DFT results

With PET-OMat-S (machine-learned potential), we obtain for Nb1 Ru6 Si4 W1 [I4/mmm, no. 139] (P = 2 GPa) a volume of 13.4 Å³ per atom. With LDA, we obtain for As2 In4 N1 P1 [R3m, no. 160] ([1-100] axis strained uniaxially by -1%) a volume of 23.5 Å³ per atom. Calculations on Cu2 La1 Mg1 [Fm-3m, no. 225] with HSE12s yield a volume of 21.2 Å³ per atom. With r2SCAN, we obtain for O6 Sc2 Sn1 Zn1 [R3, no. 146] ([0001] axis strained uniaxially by -1%) a volume of 11.5 Å³ per atom. With PBEsol, we obtain for Ge1 O8 Sn3 [R-3, no. 148] a volume of 10.5 Å³ per atom. With PET-OMAD-S (machine-learned potential), we obtain for Be3ZnSe4 [P-43m] (at 12 GPa) a volume of 16.0 Å³ per atom. Calculations on Sn4GeTe5 [I4] with PET-OMat-S (machine-learned potential) yield a volume of 32.1 Å³ per atom. Calculations on Al4 As4 Ca1 Se1 [R3m, no. 160] with PBEsol yield a volume of 24.6 Å³ per atom. With SevenNet-0 (machine-learned potential), we obtain for Al1 Ga4 P2 Sb3 [R3m, no. 160] a volume of 25.8 Å³ per atom. With TM, we obtain for Al6 Cu1 Rh1 [Fm-3m, no. 225] a volume of 14.3 Å³ per atom. With r2SCAN, we obtain for O8 Pb6 Si1 [F-43m, no. 216] a volume of 20.1 Å³ per atom. Calculations on CaRhCl6 [R-3m] with MS0 yield a volume of 31.3 Å³ per atom. With HSE06, we obtain for Ca1 Cu2 Ge1 S2 Te2 [Fmm2, no. 42] a volume of 24.6 Å³ per atom. Calculations on Ag1 Ga2 Zr1 [P4/mmm, no. 123] with SevenNet-l3i5 (machine-learned potential) yield a volume of 18.0 Å³ per atom. With r2SCAN, we obtain for Ga3 La1 Sc2 [P4/mmm, no. 123] (-0.8% (001) biaxial strain) a volume of 20.9 Å³ per atom. Calculations on Zr3Ti3Ge2As [P-62m] (+2% biaxial strain in the (0001) plane) with r2SCAN yield a volume of 18.3 Å³ per atom.